Q: What does r²SCAN give for Nd2V2O4(SeO3)4·H2O in C2/c?
A: The m*h,b is 8.0 m_e and the effective hole mass along the crystallographic c axis is 8.1 m_e.

Q: What does r2SCAN+rVV10 give for KAtCl4 in I4/mcm?
A: The effective mass of holes in the a–b plane is 28 m_e and the effective hole mass along the crystallographic c axis is 17 m_e.

Task: estimate the r²SCAN result for SrCaPb in Pnma.
Answer: hole effective mass along a 0.17 m_e, m*h,b 1.6 m_e and effective hole mass along the crystallographic c axis 2.0 m_e

Task: estimate the r²SCAN result for LiAc2RuO6 in C2/m.
Answer: effective mass of holes at 4° to the bc-plane normal 2.7 m_e, m*h,b 5.3 m_e and hole effective mass at 4° from the c axis 5.3 m_e

Q: What does r²SCAN give for Pa3NpN7 in Cmcm?
A: The effective hole mass along the crystallographic c axis is 10 m_e.

Task: estimate the r2SCAN+rVV10 result for FrCdCmSe3 in Cmcm.
Answer: hole effective mass along a 0.61 m_e, effective hole mass along the crystallographic c axis 2.8 m_e and m*h,b 3.5 m_e

Task: estimate the r²SCAN result for CuCmOTe in P4/nmm.
Answer: effective mass of holes in the a–b plane 0.36 m_e and effective hole mass along the crystallographic c axis 2.7 m_e

Task: estimate the r2SCAN+U+rVV10 result for V2O2BrCl in Pmm2.
Answer: m*h,b 1.9 m_e and hole effective mass along a 3.4 m_e

Q: What does r2SCAN+U give for MgCoSiO4 olivine?
A: The m*h,b is 1.7 m_e, the effective hole mass along the crystallographic c axis is 4.0 m_e and the hole effective mass along a is 14 m_e.

Task: estimate the r²SCAN result for Dy4Zr3O12 in P-1.
Answer: hole effective mass at 14° from the a axis 2.2 m_e, hole effective mass mh* at 14° from the (001) normal 4.8 m_e and mh* (11° from b) 7.0 m_e

Q: What does r²SCAN give for Cu2V2O7 in Fdd2?
A: The effective hole mass along the crystallographic c axis is 5.7 m_e, the m*h,b is 7.8 m_e and the hole effective mass along a is 13 m_e.

Q: What does r2SCAN+rVV10 give for ScHBrCl in P63mc?
A: The effective mass of holes in the a–b plane is 1.7 m_e and the effective hole mass along the crystallographic c axis is 0.84 m_e.

Task: estimate the r2SCAN+rVV10 result for BaUHfS6 in P-31c.
Answer: effective mass of holes in the a–b plane 1.3 m_e and effective hole mass along the crystallographic c axis 2.5 m_e

Task: estimate the r²SCAN result for MgInAlO4 in P4_122.
Answer: effective mass of holes in the a–b plane 2.5 m_e and effective hole mass along the crystallographic c axis 2.5 m_e

Task: estimate the r²SCAN result for ScGaTeO6 in P-31c.
Answer: effective mass of holes in the a–b plane 6.8 m_e and effective hole mass along the crystallographic c axis 2.3 m_e

Task: estimate the r2SCAN+U result for Sr2ScMoO6 in P-1.
Answer: hole effective mass at 20° from [011] 3.2 m_e and hole effective mass at 20° from [101] 5.5 m_e

Q: What does r²SCAN give for K3Sc(PO4)2 in P-3?
A: The effective mass of holes in the a–b plane is 7.5 m_e and the effective hole mass along the crystallographic c axis is 6.6 m_e.

Task: estimate the r²SCAN result for AgBiPdS3 in P2_12_12_1.
Answer: m*h,b 1.1 m_e, effective hole mass along the crystallographic c axis 1.3 m_e and hole effective mass along a 3.1 m_e

Task: estimate the r2SCAN+rVV10 result for Ba6As2NBr3 in C2/m.
Answer: hole effective mass at 11° from the a axis 3.2 m_e, m*h,b 4.0 m_e and hole effective mass mh* at 11° from the (001) normal 17 m_e

Task: estimate the r2SCAN+U result for WO2F in C2/c.
Answer: m*h,b 0.42 m_e, effective hole mass along the crystallographic c axis 0.42 m_e and effective mass of holes normal to the (100) plane 28 m_e

Task: estimate the r²SCAN result for NaPuO2 in C2/c.
Answer: m*h,b 4.7 m_e, hole effective mass mh* at 5° from the (001) normal 7.1 m_e and hole effective mass at 5° from the a axis 14 m_e

Q: What does r2SCAN+rVV10 give for C4H8BF4LiO in P2_1/c?
A: The m*h,b is 13 m_e and the effective hole mass along the crystallographic c axis is 17 m_e.

Q: What does r2SCAN+rVV10 give for Rb2MoSe4 in Pnma?
A: The m*h,b is 0.60 m_e, the effective hole mass along the crystallographic c axis is 2.0 m_e and the hole effective mass along a is 3.4 m_e.

Task: estimate the r²SCAN result for K2Ca(SeO3)2 in R-3m.
Answer: effective mass of holes in the a–b plane 7.0 m_e and effective hole mass along the crystallographic c axis 3.8 m_e

Task: estimate the r2SCAN+U+rVV10 result for Ag5CrBr8 in Cmmm.
Answer: m*h,b 0.49 m_e, hole effective mass along a 0.99 m_e and effective hole mass along the crystallographic c axis 1.2 m_e

Task: estimate the r2SCAN+rVV10 result for Ba2MnNpS5 in Cmc2_1.
Answer: effective hole mass along the crystallographic c axis 2.9 m_e, m*h,b 4.4 m_e and hole effective mass along a 40 m_e

Q: What does r²SCAN give for BaTiO3 in Amm2?
A: The hole effective mass along a is 1.2 m_e, the effective hole mass along the crystallographic c axis is 2.5 m_e and the m*h,b is 2.6 m_e.

Task: estimate the r2SCAN+rVV10 result for C12H8O4 in P-1.
Answer: hole effective mass at 11° from [101] 2.0 m_e, hole effective mass at 6° from [110] 3.3 m_e and hole effective mass at 14° from [1−1−1] 4.1 m_e

Q: What does r2SCAN+rVV10 give for Tl4Nd3DyS8 in R-3m?
A: The effective mass of holes in the a–b plane is 0.52 m_e and the effective hole mass along the crystallographic c axis is 0.22 m_e.

Q: What does r2SCAN+U give for Na2MnIn2O6 in C2/m?
A: The m*h,b is 2.4 m_e, the hole effective mass at 4° from [101] is 5.1 m_e and the effective mass of holes in the [10−1] direction is 17 m_e.

Q: What does r²SCAN give for Pr2Ta2O7Cl2 in C2/m?
A: The m*h,b is 1.2 m_e, the hole effective mass at 14° from the a axis is 4.4 m_e and the hole effective mass mh* at 14° from the (001) normal is 14 m_e.

Task: estimate the r2SCAN+rVV10 result for C6H7NO3 in P21/m.
Answer: m*h,b 1.5 m_e and hole effective mass along a 2.6 m_e